{"formula": "interface of Al0.1875In0.8125As with AlSb on a (001) In0.875Al0.125As substrate", "xc": "HSE06 with spin–orbit coupling", "E_c(AlSb) - E_c(Al0.1875In0.8125As) [eV]": 1.04, "E_v(Al0.1875In0.8125As) - E_v(AlSb) [eV]": -0.385, "theoretical energy gap of Al0.1875In0.8125As [eV]": 0.676, "theoretical energy gap of AlSb [eV]": 1.33}